DFT results

HfRhBi in F-43m by DFT (r2SCAN) => adsorption energy of F by r2SCAN -2.243 eV
(112)-oriented Mg$_2$AuAl surface in Cmcm, slab: large by DFT (r2SCAN) => adsorption energy of F by r2SCAN -2.108 eV
(130)-oriented Ti$_6$SiN$_4$ surface in Cmcm by DFT (r2SCAN) => adsorption energy of F by r2SCAN -2.615 eV
(111)-oriented Ta$_3$Al$_3$C surface in Fd-3m by DFT (r2SCAN) => adsorption energy of F by r2SCAN -2.123 eV
(001)-oriented ZrTa$_2$B$_4$ surface in Immm, slab: large by DFT (r2SCAN) => adsorption energy of F by r2SCAN -2.577 eV
(001)-oriented Hf$_2$Co$_3$Ni$_4$ surface in C2/m by DFT (r2SCAN) => adsorption energy of F by r2SCAN -1.504 eV
(01-18)-oriented HfZr$_3$N$_4$ surface in R-3m by DFT (r2SCAN) => adsorption energy of F by r2SCAN -2.722 eV
HfTiRe in Imma, (121) surface by DFT (r2SCAN) => adsorption energy of F by r2SCAN -3.16 eV
TiNb4Mo3 in Pmmm, (001) surface by DFT (r2SCAN) => adsorption energy of F by r2SCAN -2.667 eV
Pt2TiSi in P63/mmc, (10-12) surface by DFT (r2SCAN) => adsorption energy of F by r2SCAN -2.70 eV
(041)-oriented Pt$_5$ZnAl$_2$ surface in Pbam, slab: large by DFT (r2SCAN) => adsorption energy of F by r2SCAN -1.015 eV
ZrCu4Si2 in P42/mnm, (211) surface by DFT (r2SCAN) => adsorption energy of F by r2SCAN -1.782 eV
(010)-oriented Dy$_2$Ni$_2$Hg surface in Cmmm by DFT (r2SCAN) => adsorption energy of F by r2SCAN -2.695 eV
(130)-oriented HfCoZn surface in Cmcm by DFT (r2SCAN) => adsorption energy of F by r2SCAN -2.364 eV
YZr2N3 in P-3m1, (01-12) surface, slab: large by DFT (r2SCAN) => adsorption energy of F by r2SCAN -2.649 eV
(110)-oriented Rh$_2$TaGa surface in Fm-3m, slab: large by DFT (r2SCAN) => adsorption energy of F by r2SCAN -2.29 eV